Calculated properties

| compound | space group | case | theory | remark | result | measured |
|---|---|---|---|---|---|---|
| Li2TeCl6 | P-31m | P-31m order with 33% unlike pairs | rev-vdW-DF2 | - | calculated band gap 0.00 eV | - |
| fluorite calcium fluoride | - | uniaxial strain ε = -0.5% along [111] | HSE06 | - | calculated band gap 9.36 eV | unstrained CaF2 (Fm-3m): band gap 12.0 eV (298 K) |
| Cu1 Nb2 | P6_3/mmc | pressurized to 10 GPa | LDA | - | volume 14.7 Å³ per atom | - |
| Ag1 Co1 Ni6 | P2/m | - | SevenNet-l3i5 (machine-learned potential) | - | volume 11.8 Å³ per atom | - |
| Ca1 O6 Se1 Zr1 | P312 | - | r²SCAN | - | shear modulus (Hill average) 51.64 GPa; Young's modulus (Hill average) 133.9 GPa; elastic constant C11 251.4 GPa; elastic constant C12 130.7 GPa; elastic constant C13 54.66 GPa | - |
| Co1 Ir3 | Imm2 | 120° spin spiral | HSE06 | - | density of states within about 0.4 eV of the Fermi level 0.460 states/eV per atom; largest spin moment on one atom 2.403 μB | - |
| C6 Nb3 Si2 W1 | P3m1 | [11-20]–[0001] shear strain: +1.5% | r²SCAN | - | energy relative to the unstrained cell 0.434 meV/atom; shear stress 0.740 GPa | - |
| Se3 Te1 W2 | P3m1 | - | LDA | doubtful: it includes the strain energy of another functional's geometry | formation energy -0.45 eV per atom | - |
| Al1 Cu2 Sr2 | R-3m | +2.4% (0001) biaxial strain, out-of-plane dimension fixed | r2SCAN+SOC | - | density of states within about 0.2 eV of the Fermi level 0.646 states/eV per atom; energy relative to the unstrained cell 11.88 meV/atom; mean in-plane stress, positive in tension 2.545 GPa | - |
| C1 Ge5 | Fmmm | - | r²SCAN | - | density of states within about 0.4 eV of the Fermi level 0.160 states/eV per atom | - |
| tribromofluoromethane | Pnma | pressurized to 6 GPa | DD-RSH-CAM | - | calculated band gap 5.78 eV | - |
| Ag1 Ge1 Li1 N2 | P-4m2 | - | LDA | - | volume 11.7 Å³ per atom | - |